Computed values

Calculations on HgIn (space group R-3m) (-0.75% biaxial strain in the (0001) plane) with GGA-PBE yield an ε_zz (z normal to the (0001) plane) of 0.788 %. Calculations on MgGeN2 (space group P3m1) (+0.8% biaxial strain in the (0001) plane) with GGA-PBEsol yield an ε_zz (z normal to the (0001) plane) of -0.389 %. With PBE+D3(BJ), we obtain for t-Se (+2.4% biaxial strain in the (0001) plane) an ε_zz (z normal to the (0001) plane) of -1.239 %. Calculations on TaSnSe4 (tantalum tin selenide) (space group P-3m1) (-1.5% biaxial strain in the (0001) plane) with PBE+D3(BJ) yield an ε_zz (z normal to the (0001) plane) of 0.846 %. Calculations on MoCrC2 (space group P63/mmc) (-3% biaxial strain in the (0001) plane) with GGA-PBEsol yield an ε_zz (z normal to the (0001) plane) of 1.583 %. Calculations on Co10NiCu intermetallic (space group P3m1) (+0.8% biaxial strain in the (0001) plane) with GGA-PBE yield an ε_zz (z normal to the (0001) plane) of -0.434 %. With GGA-PBE, we obtain for Li2RhPtGa4 intermetallic (space group R-3m) (+1% biaxial strain in the (0001) plane) an ε_zz (z normal to the (0001) plane) of -0.636 %. Calculations on hexagonal Sb2Te (space group P-3m1) (+1% biaxial strain in the (0001) plane) with PBE+D3(BJ) yield an ε_zz (z normal to the (0001) plane) of -1.067 %.